{"formula": "tetragonal N4 Ti4 Zr1", "sg": "I4/m", "xc": "DFT-r2SCAN", "volume [Å³ per atom]": 11.1}
{"formula": "orthorhombic As1 Ca1 P3 Pd2", "sg": "Imm2", "xc": "BEEF-vdW", "volume [Å³ per atom]": 20.6}